DFT results

Al_Ga defect near the interface between amorphous Al2O3 and the amorphous InGaZnO4 beneath it, distance to interface 1 = 1.1 Å, in a-InGaZnO4, O coordination number 4 | HISS (remark: one site in one model; shallow levels aren't counted) | stable charge state at the VBM of amorphous InGaZnO4: 1 e | most stable charge state when E_F lies at the CBM of a-InGaZnO4: 0.00 e
Si vacancy (V_Si) near the interface of an a-SiO2 film on a-InGaZnO4, 1.8 Å deep in a-SiO2, measured from interface 1 | HISS (remark: one site in one model; shallow levels aren't counted; includes a wider rearrangement of the stack) | stable charge state at the VBM of amorphous InGaZnO4: 2 e | most stable charge state when E_F lies at the CBM of a-InGaZnO4: -4 e
an O vacancy with 2 La in place of 2 Hf beside it near the interface of amorphous HfO2 on amorphous InGaZnO4, 5.7 Å into the amorphous HfO2 from interface 1 | r²SCAN (remark: one site in one model; shallow levels aren't counted) | stable charge state at the VBM of amorphous InGaZnO4: 2 e | most stable charge state when E_F lies at the CBM of a-InGaZnO4: 0.00 e